Simulation summary

gas-phase dissociative ionization e⁻ + AlHMe2 → AlHMe⁺ + CH3 + 2 e⁻ / B2GP-PLYP-D3(BJ)//ωB97X-D3(BJ) (remark: not checked against measurements) / 0 K thermochemical limit for the reaction: 10.00 eV
reaction In(AsH₃)(g) + e⁻ → In⁻(g) + AsH₃⁺(g) + e⁻ / ωB97M-V//ωB97X-D3(BJ) (remark: not checked against measurements; an atom's spin-orbit lowering may be too small) / 0 K thermochemical limit for the reaction: 9.44 eV
fragmentation of an isolated CrO₂(NH₂)₂ molecule into CrO₂(NH₂)⁻ and NH₂ upon electron attachment / B2GP-PLYP-D3(BJ)//ωB97X-D3(BJ) (remark: not checked against measurements; the double hybrid and the other functionals disagree; a structure keeps a stray imaginary mode) / 0 K thermochemical limit for the reaction: 2.04 eV
gas-phase ion-pair dissociation e⁻ + NH₂OH → HONH⁺ + H⁻ + e⁻, parent molecule: hydroxylamine / ωB97M-V//ωB97X-D3(BJ) (remark: not checked against measurements) / 0 K thermochemical limit for the reaction: 12.27 eV
the gas-phase dissociative electron attachment e⁻ + PBr → P⁻ + Br / ωB97M-V//ωB97X-D3(BJ) (remark: not checked against measurements) / 0 K thermochemical limit for the reaction: 1.97 eV
gas-phase dissociative electron attachment e⁻ + Al(C5Me5)Me2 → Al(C5Me5)Me⁻ (rearranged) + CH3 / ωB97M-V//ωB97X-D3(BJ) (remark: not checked against measurements) / 0 K thermochemical limit for the reaction: 2.47 eV
gas-phase dissociative ionization e⁻ + PhCN → C7H4N (SMILES N#Cc1[c]cccc1) + H⁺ + 2 e⁻, parent molecule: benzonitrile / ωB97M-V//ωB97X-D3(BJ) / 0 K thermochemical limit for the reaction: 18.33 eV
gas-phase ion-pair dissociation e⁻ + GaClBr₂ → GaClBr⁺ + Br⁻ + e⁻ / CCSD(T)//ωB97X-D3(BJ) (remark: not checked against measurements) / 0 K thermochemical limit for the reaction: 8.23 eV
gas-phase dissociative ionization e⁻ + SiH2(thf) → SiH2 + THF⁺ + 2 e⁻, thf: tetrahydrofuran / r2SCAN-D4//ωB97X-D3(BJ) (remark: not checked against measurements) / 0 K thermochemical limit for the reaction: 9.95 eV
dissociative ionization of gaseous Re(OH)₄ by electron impact to give Re(OH)₃ + OH⁺ + 2 e⁻ / ωB97M-V//ωB97X-D3(BJ) (remark: not checked against measurements) / 0 K thermochemical limit for the reaction: 16.35 eV
gas-phase ion-pair formation e⁻ + PGMEA → CH3OCH2CH(CH3)OCO⁺ (as loosely held pieces) + CH3⁻ + e⁻, parent molecule: 1-methoxy-2-propyl acetate / r2SCAN-D4//ωB97X-D3(BJ) (remark: not checked against measurements) / 0 K thermochemical limit for the reaction: 9.78 eV
gas-phase negative ion formation via e⁻ + AlH₃(CO) → AlH₂(CO)⁻ + H / PBE0-D3(BJ)//ωB97X-D3(BJ) (remark: not checked against measurements) / 0 K thermochemical limit for the reaction: 1.91 eV